{"formula": "CuH6O6Sr2", "sg": "P21/c, #14", "xc": "r2SCAN+U", "rigidity modulus [GPa]": 34, "elastic modulus (E) [GPa]": 86}